With TASK, we obtain for a Ge dangling bond (backed by two Si and one Ge) with B in place of the Ge near the interface of SiO2 on relaxed Si0.25Ge0.75(001) (1.4 Å from interface 1 on the Si0.25Ge0.75 side) (remark: one site in one model; the same calculation in HSE06 missed its lab check) an Et − Ev (0/-1), Si0.25Ge0.75 of 0.61 eV.